Formula; Space group; System; Method; Wavenumber of the lowest-lying optical phonon at the Brillouin zone centre (negative if imaginary) [cm⁻¹]
V2Au; C2/m; uniaxial strain ∥ [001]: -0.8%; DFT (PBEsol); 99.07
LaThN2I; P21/m; at 1 GPa; HISS+SOC; 37.77